Computed values

HSE06+D3(BJ) predicts that an S vacancy near the interface of an amorphous SiO₂ layer on a MoS₂ monolayer (1.5 Å into the monolayer MoS2 from interface 1, at a site bonded to 3 Mo) (remark: one site in one model; a broken-symmetry spin state; this method missed its lab check) has a vertical level above valence band of monolayer MoS2 (charge 0 to -1) of 1.79 eV, a relaxation energy after the vertical transition (charge 0 to -1) of 0.34 eV, a vertical level above valence band of monolayer MoS2 (charge -1 to 0) of 1.21 eV, a relaxation energy after the vertical transition (charge -1 to 0) of 0.24 eV and a mass-weighted displacement ΔQ between the charge states (0/-1) of 3.6 amu^½ Å.